{"formula": "LiCuHgSiS₄", "sg": "#82", "xc": "HSE06", "volume [Å3/atom]": 20.0}